Computed values

At the r²SCAN level, the C-C pair (interstitial C) in Co [Fm-3m] (108-site supercell) shows a C–C interatomic distance (most energetically favourable geometry identified) of 3.72 Å.